Simulation summary

Formula & Symmetry & Theory & Undoped Seebeck coefficient (600 K) [μV/K] & Undoped Seebeck coefficient (900 K) [μV/K] \\
\hline
tetragonal Ca$_2$Ba$_2$P$_2$Se & I4/mmm & HSE06 + SOC & -228 & -196 \\